Simulation summary

* rutile germania, vacancy–fluorine defect pair (V_O–F_O), charge 0, spin 1/2, about C2v symmetry, nucleus: O with 3 Ge at 1.87 to 1.92 Å, 3.48 Å from the atom with the most spin, mean of 4 alike: DFT-HSE06 ¹⁷O isotropic hyperfine coupling constant -2.46 MHz, electron–nuclear dipolar coupling constant T for ¹⁷O (A∥ = A_iso + 2T) -0.22 MHz, nuclear quadrupole coupling constant of ¹⁷O 7.97 MHz, η 0.06, Voronoi spin population of the atom 0.001 electrons
* B4 zinc oxide, iridium dopant on a zinc site, charge +1, spin 1, about Cs symmetry, nucleus: O with 4 Zn at 1.95 to 1.97 Å, 4.97 Å from the atom with the most spin, mean of 2 alike: DD-PBE0 on HSE06 geometries ¹⁷O isotropic hyperfine coupling constant -2.17 MHz, electron–nuclear dipolar coupling constant T for ¹⁷O (A∥ = A_iso + 2T) -0.46 MHz, nuclear quadrupole coupling constant of ¹⁷O -0.45 MHz, Voronoi spin population of the atom 0.005 electrons
* hexagonal lanthana, iron dopant on a lanthanum site, charge +2, spin 7/2, about Cs symmetry, nucleus: O with 1 Fe at 1.91 Å and 3 La at 2.61 to 2.85 Å, 1.91 Å from the atom with the most spin: r2SCAN on HSE06 geometries (remark: in a test radical the isotropic part was over 25% off the all-electron value) ¹⁷O isotropic hyperfine coupling constant -16.2 MHz, electron–nuclear dipolar coupling constant T for ¹⁷O (A∥ = A_iso + 2T) 2.55 MHz
* zirconium silicate [I41/amd, #141], vacancy–lanthanum defect pair (V_O–La_Zr), charge -2, spin 1/2, about Cs symmetry, nucleus: O with 1 Si at 1.72 Å and 2 Zr at 2.08 to 2.21 Å, 4.37 Å from the atom with the most spin, mean of 2 alike: r2SCAN on HSE06 geometries (remark: in a test radical the isotropic part was over 25% off the all-electron value) ¹⁷O isotropic hyperfine coupling constant -21.6 MHz, electron–nuclear dipolar coupling constant T for ¹⁷O (A∥ = A_iso + 2T) -1.74 MHz
* ordered Hf0.5Zr0.5O2 [Pc, #7], silver dopant on a hafnium site, polar orthorhombic phase, Hf and Zr in alternate (001) planes, charge 0, spin 1/2, about C1 symmetry, nucleus: O with 1 Ag at 2.06 Å, 2 Zr at 2.15 to 2.31 Å and 1 Hf at 2.19 Å, 2.64 Å from the atom with the most spin: r2SCAN on HSE06 geometries (remark: in a test radical the isotropic part was over 25% off the all-electron value) ¹⁷O isotropic hyperfine coupling constant -5.50 MHz, electron–nuclear dipolar coupling constant T for ¹⁷O (A∥ = A_iso + 2T) -3.11 MHz
* monoclinic ZrO2 [P21/c], Ga on Zr's site next to a vacancy of O, charge +2, spin 1/2, on the O site with 3 Zr at a mean 2.09 Å, about C1 symmetry, nucleus: O with 1 Ga at 1.97 Å and 2 Zr at 2.18 to 2.68 Å, with the most spin: r2SCAN on HSE06 geometries (remark: in a test radical the isotropic part was over 25% off the all-electron value) ¹⁷O isotropic hyperfine coupling constant -97.6 MHz, electron–nuclear dipolar coupling constant T for ¹⁷O (A∥ = A_iso + 2T) -117 MHz
* monoclinic hafnia, oxygen–titanium defect pair (O_i–Ti_Hf), charge -1, spin 1/2, about C1 symmetry, nucleus: O with 1 O at 2.03 Å and 3 Hf at 2.08 to 2.22 Å, 2.03 Å from the atom with the most spin: r2SCAN on HSE06 geometries (remark: this charge is never the stable one; in a test radical the isotropic part was over 25% off the all-electron value) ¹⁷O isotropic hyperfine coupling constant -69.9 MHz, electron–nuclear dipolar coupling constant T for ¹⁷O (A∥ = A_iso + 2T) -64.7 MHz
* β-gallium(III) oxide, vacancy–indium defect pair (V_O–In_Ga), charge +1, spin 1/2, on the Ga site with 4 O at a mean 1.84 Å and the O site with 3 Ga at a mean 1.91 Å, about Cs symmetry, nucleus: O with 3 Ga at 1.84 to 1.97 Å, 3.05 Å from the atom with the most spin, mean of 2 alike: DD-PBE0 on HSE06 geometries (remark: this charge is never the stable one) ¹⁷O isotropic hyperfine coupling constant -16.4 MHz, electron–nuclear dipolar coupling constant T for ¹⁷O (A∥ = A_iso + 2T) -3.49 MHz, nuclear quadrupole coupling constant of ¹⁷O 4.22 MHz, Voronoi spin population of the atom 0.029 electrons
* α-aluminum oxide, technetium dopant on an aluminum site, charge +3, spin 1/2, about C1 symmetry, nucleus: O with 1 Tc at 1.84 Å and 3 Al at 1.93 to 2.16 Å, 1.84 Å from the atom with the most spin: DFT-HSE06 ¹⁷O isotropic hyperfine coupling constant -3.64 MHz, electron–nuclear dipolar coupling constant T for ¹⁷O (A∥ = A_iso + 2T) -15.6 MHz, nuclear quadrupole coupling constant of ¹⁷O -2.92 MHz, η 0.74, Voronoi spin population of the atom 0.066 electrons, spin-up minus spin-down s occupation in the atom's PAW sphere 0.001 electrons
* zircon-type hafnium silicate, nickel dopant on a hafnium site, charge 0, spin 1, about C1 symmetry, nucleus: O with 1 Si at 1.63 Å, 1 Hf at 2.06 Å and 1 Ni at 2.14 Å, 2.14 Å from the atom with the most spin: DD-PBE0 on HSE06 geometries ¹⁷O isotropic hyperfine coupling constant -16.3 MHz, electron–nuclear dipolar coupling constant T for ¹⁷O (A∥ = A_iso + 2T) -3.80 MHz, Voronoi spin population of the atom 0.033 electrons
* tetragonal STO [I4/mcm, #140], chromium dopant on a titanium site, charge +1, spin 1/2, about C1 symmetry, nucleus: O with 1 Cr at 1.76 Å, 1 Ti at 2.26 Å and 3 Sr at 2.60 to 2.80 Å, 1.76 Å from the atom with the most spin: PBEsol on HSE06 geometries (remark: some of the distortion may be the host's own) ¹⁷O isotropic hyperfine coupling constant 2.42 MHz, electron–nuclear dipolar coupling constant T for ¹⁷O (A∥ = A_iso + 2T) -2.72 MHz, nuclear quadrupole coupling constant of ¹⁷O -2.23 MHz, Voronoi spin population of the atom -0.048 electrons
* rutile tin dioxide, molybdenum dopant on a tin site, charge +1, spin 1/2, about D2h symmetry, nucleus: O with 1 Mo at 1.95 Å and 2 Sn at 2.15 Å, 1.95 Å from the atom with the most spin, mean of 2 alike: DFT-HSE06 ¹⁷O isotropic hyperfine coupling constant 2.68 MHz, electron–nuclear dipolar coupling constant T for ¹⁷O (A∥ = A_iso + 2T) 1.51 MHz, nuclear quadrupole coupling constant of ¹⁷O 3.81 MHz, η 0.01, Voronoi spin population of the atom -0.011 electrons, spin-up minus spin-down s occupation in the atom's PAW sphere -0.001 electrons
* cubic yttria [Ia-3, #206], germanium–germanium defect pair (Ge_Y–Ge_Y), charge -1, spin 1/2, on the Y site with 6 O at a mean 2.28 Å and the Y site with 6 O at a mean 2.28 Å, about C1 symmetry, nucleus: O with 3 Y at 2.15 to 2.24 Å, 2.86 Å from the atom with the most spin: PBEsol on HSE06 geometries (remark: this charge is never the stable one) ¹⁷O isotropic hyperfine coupling constant -48.2 MHz, electron–nuclear dipolar coupling constant T for ¹⁷O (A∥ = A_iso + 2T) -13.3 MHz, nuclear quadrupole coupling constant of ¹⁷O -2.04 MHz, Voronoi spin population of the atom 0.106 electrons
* α-quartz SiO2 [P3221], F on O's site next to S on O's site, charge 0, spin 1/2, about C1 symmetry, nucleus: O with 2 Si at 1.61 to 1.62 Å, 1.62 Å from the atom with the most spin: DFT-HSE06 (remark: this charge is never the stable one) ¹⁷O isotropic hyperfine coupling constant -66.1 MHz, electron–nuclear dipolar coupling constant T for ¹⁷O (A∥ = A_iso + 2T) -10.6 MHz, nuclear quadrupole coupling constant of ¹⁷O -5.37 MHz, η 0.14, Voronoi spin population of the atom 0.068 electrons, spin-up minus spin-down s occupation in the atom's PAW sphere 0.007 electrons
* anatase titanium dioxide, cobalt dopant on a titanium site, charge +1, spin 1, about Cs symmetry, nucleus: O with 3 Ti at 1.92 to 1.99 Å, 4.22 Å from the atom with the most spin, mean of 2 alike: PBEsol on HSE06 geometries (remark: a lower, rearranged state exists; another electronic state than HSE06's) ¹⁷O isotropic hyperfine coupling constant -1.66 MHz, electron–nuclear dipolar coupling constant T for ¹⁷O (A∥ = A_iso + 2T) -2.09 MHz, nuclear quadrupole coupling constant of ¹⁷O -0.87 MHz, Voronoi spin population of the atom 0.025 electrons
* bixbyite In2O3 [Ia-3], Al on In's site next to N on O's site, charge 0, spin 1/2, on the In site with 6 O at a mean 2.18 Å, about C1 symmetry, nucleus: O with 4 In at 2.16 to 2.24 Å, 2.97 Å from the atom with the most spin: PBEsol on HSE06 geometries ¹⁷O isotropic hyperfine coupling constant -1.54 MHz, electron–nuclear dipolar coupling constant T for ¹⁷O (A∥ = A_iso + 2T) -5.29 MHz, nuclear quadrupole coupling constant of ¹⁷O 2.11 MHz, Voronoi spin population of the atom 0.029 electrons
* magnesium oxide [Fm-3m, #225], rhenium dopant on a magnesium site, charge +3, spin 1, about D4h symmetry, nucleus: O with 6 Mg at 2.03 to 2.13 Å, 4.69 Å from the atom with the most spin, mean of 8 alike: PBEsol on HSE06 geometries ¹⁷O isotropic hyperfine coupling constant -0.24 MHz, electron–nuclear dipolar coupling constant T for ¹⁷O (A∥ = A_iso + 2T) -0.22 MHz, nuclear quadrupole coupling constant of ¹⁷O -0.19 MHz, Voronoi spin population of the atom 0.002 electrons
* disilicon dinitride oxide [Cmc21, #36], boron–aluminum defect pair (B_Si–Al_Si), charge -1, spin 1/2, about C1 symmetry, nucleus: O with 2 Si at 1.62 to 1.63 Å, 2.72 Å from the atom with the most spin: PBEsol on HSE06 geometries ¹⁷O isotropic hyperfine coupling constant -0.22 MHz, electron–nuclear dipolar coupling constant T for ¹⁷O (A∥ = A_iso + 2T) -4.23 MHz, nuclear quadrupole coupling constant of ¹⁷O -5.12 MHz, Voronoi spin population of the atom 0.024 electrons